Computed values

We ran optPBE-vdW on Ag2ZnGeTe4 [I-42m] and found that its density of states within about 0.4 eV of the Fermi level is 0.218 states/eV per atom. When nickel replacing copper (Ni_Cu) in intermetallic LaYPdCu [F-43m] (1 in 8) is calculated with optPBE-vdW, the density of states within about 0.4 eV of the Fermi level is 0.805 states/eV per atom. When Rh substituting for Ti in 1T-TiS2 [P-3m1] (1 in 9) is calculated with rVV10, the density of states within about 0.4 eV of the Fermi level is 0.267 states/eV per atom. We ran r²SCAN on ruthenium replacing iridium (Ru_Ir) in intermetallic BaIrRhCu [R3m] (1 in 8) and found that its density of states within about 0.4 eV of the Fermi level is 0.557 states/eV per atom, its spin polarisation near the Fermi level is -32.76 % and its largest spin moment on one atom is 1.288 μB. We ran HSE on silver replacing gold (Ag_Au) in intermetallic Ca4AuGa3 [Pmm2] (1 in 4) and found that its density of states within about 0.4 eV of the Fermi level is 0.498 states/eV per atom. We ran GGA-PBEsol on In5CP4 [I4/m] and found that its density of states within about 0.4 eV of the Fermi level is 0.513 states/eV per atom. We ran MS0 on a neutral ruthenium monovacancy (V_Ru) in intermetallic RuRh3Al4 [Pmmm] (32-atom cell) and found that its density of states within about 0.4 eV of the Fermi level is 0.231 states/eV per atom. When intermetallic AuCuIn [I4mm] is calculated with HSE, the density of states within about 0.4 eV of the Fermi level is 0.243 states/eV per atom. We ran GGA-PBEsol on neutral antisite indium on the palladium sublattice (In_Pd) in PdNi2InSb (palladium nickel indium antimonide) [P3m1] (30-atom cell) and found that its density of states within about 0.4 eV of the Fermi level is 0.487 states/eV per atom. When a neutral N vacancy (site 6 of 7) in Hf2Zr4TiN7 [Cm] (42-atom cell) is calculated with HSEsol, the density of states within about 0.4 eV of the Fermi level is 0.298 states/eV per atom. When Ir3Si (iridium silicide) [I4/mcm] is calculated with HSE12s, the density of states within about 0.4 eV of the Fermi level is 0.378 states/eV per atom. We ran SCAN+rVV10 on gallium replacing indium (Ga_In) (11-fold site) in intermetallic Ni4Ag3In3 [P-3m1] (1 in 9) and found that its density of states within about 0.4 eV of the Fermi level is 0.552 states/eV per atom. When VCo2Ga [Fm-3m] is calculated with OFR2, the density of states within about 0.4 eV of the Fermi level is 0.441 states/eV per atom and the largest spin moment on one atom is 0.941 μB. When tin replacing tellurium (Sn_Te) in hexagonal PdTe (1 in 16) is calculated with HSE, the density of states within about 0.4 eV of the Fermi level is 0.412 states/eV per atom. We ran WC on intermetallic PtAuAl4 [P4/mmm] and found that its density of states within about 0.4 eV of the Fermi level is 0.360 states/eV per atom. When intermetallic Ta8CrCo15 [R-3m] is calculated with r²SCAN, the density of states within about 0.4 eV of the Fermi level is 1.098 states/eV per atom and the spin polarisation near the Fermi level is -3.92 %.